Computed values

- fluorinated monoclinic HfO2(001), with 7.6 bridging F per nm², F atom (in F5Mo; bonded to Mo; F-Mo 1.81 Å; one of 3 alike) of reacted MoF6 (split into F5Mo (on Hf and O) and F (on Hf)), coverage 0.95 per nm²: r²SCAN+rVV10 (remark: one of several forms of this termination; the surface is metastable, as it has a lower form; other products may be lower) vertical distance above the highest heavy atom of the adsorbate-free surface 2.1 Å